Computed values

- B4 magnesium selenide, +1.5% biaxial strain in the (11-20) plane: PBEsol strain along the (11-20) plane normal -1.564 %
- Co3Ni4Ge4 (P3m1), +0.5% biaxial strain in the (11-20) plane: PBEsol strain along the (11-20) plane normal -0.482 %
- ordered Ta0.2Nb0.8N (P-6m2), +2.4% biaxial strain in the (11-20) plane: r2SCAN strain along the (11-20) plane normal -1.173 %
- HfZr5N6 (P-6m2), -2.4% biaxial strain in the (11-20) plane: PBE strain along the (11-20) plane normal 1.400 %
- wurtzite lithium fluoride (P6_3mc), +1% biaxial strain in the (11-20) plane: PBEsol strain along the (11-20) plane normal -1.024 %
- CoCuSbP (P3m1), +1% biaxial strain in the (11-20) plane: PBE strain along the (11-20) plane normal -1.057 %
- ordered Mg0.5Zn0.5Te (P3m1), +3% biaxial strain in the (11-20) plane: PBEsol strain along the (11-20) plane normal -2.366 %
- BaCu (P6_3/mmc), +2.4% biaxial strain in the (11-20) plane: PBE strain along the (11-20) plane normal -1.043 %
- zirconium trichloride (P6_3/mcm), +1% biaxial strain in the (11-20) plane: PBE+D3(BJ) strain along the (11-20) plane normal -0.426 %
- Ti7C3N4 (R3m), +0.75% biaxial strain in the (11-20) plane: r2SCAN strain along the (11-20) plane normal -0.397 %
- ordered Ga0.5Al0.5P (R3m), +1% biaxial strain in the (11-20) plane: PBE strain along the (11-20) plane normal -0.526 %
- wurtzite mercuric telluride, +0.75% biaxial strain in the (11-20) plane: LDA strain along the (11-20) plane normal -0.803 %
- B2NP (P3m1), -1% biaxial strain in the (11-20) plane: PBE strain along the (11-20) plane normal 0.340 %
- Cd4Hg2SeS5 (P3m1), +1.5% biaxial strain in the (11-20) plane: PBEsol strain along the (11-20) plane normal -1.504 %
- YRu3Si2 (P6/mmm), -1.5% biaxial strain in the (11-20) plane: PBEsol strain along the (11-20) plane normal 1.435 %
- ordered Mg0.5Cd0.5SnO3 (R3), -1.5% biaxial strain in the (11-20) plane: PBE strain along the (11-20) plane normal 1.134 %
- ordered Al0.5Ga0.5N (P3m1), -2% biaxial strain in the (11-20) plane: r2SCAN strain along the (11-20) plane normal 1.365 %
- TaWMo2Se8 (P-6m2), -1.5% biaxial strain in the (11-20) plane: PBE+D3(BJ) strain along the (11-20) plane normal 0.524 %
- wurtzite aluminum nitride, +0.8% biaxial strain in the (11-20) plane: PBEsol strain along the (11-20) plane normal -0.489 %
- wurtzite zinc(II) oxide, +1.5% biaxial strain in the (11-20) plane: PBE strain along the (11-20) plane normal -1.538 %
- HfW2Mo3N6 (P-3m1), +2.25% biaxial strain in the (11-20) plane: PBEsol strain along the (11-20) plane normal -1.530 %
- Sn2GeTe3 (P-3m1), +1% biaxial strain in the (11-20) plane: PBEsol strain along the (11-20) plane normal -0.705 %
- α-GaAsO4 (P3121), -1.5% biaxial strain in the (11-20) plane: PBE strain along the (11-20) plane normal 1.269 %
- Hf2TiCN2 (P3m1), +0.5% biaxial strain in the (11-20) plane: PBE strain along the (11-20) plane normal -0.288 %
- CrFeO3 (R32), +0.75% biaxial strain in the (11-20) plane: PBE strain along the (11-20) plane normal -0.684 %
- cadmium metastannate (R32), -1.5% biaxial strain in the (11-20) plane: PBE strain along the (11-20) plane normal 1.494 %
- 18H-SiC (P3m1), +1% biaxial strain in the (11-20) plane: PBEsol strain along the (11-20) plane normal -0.322 %
- Li16Nb2N8O (R-3), +1.5% biaxial strain in the (11-20) plane: PBE strain along the (11-20) plane normal -0.851 %
- ScAl5N6 (R3), +2% biaxial strain in the (11-20) plane: LDA strain along the (11-20) plane normal -1.611 %
- InGaNAs (R3m), +2% biaxial strain in the (11-20) plane: PBEsol strain along the (11-20) plane normal -2.574 %
- Li2CdMn3O8 (R-3m), -3% biaxial strain in the (11-20) plane: PBE strain along the (11-20) plane normal 1.477 %
- Zr2NbN3 (P-3m1), +1.2% biaxial strain in the (11-20) plane: PBE strain along the (11-20) plane normal -0.862 %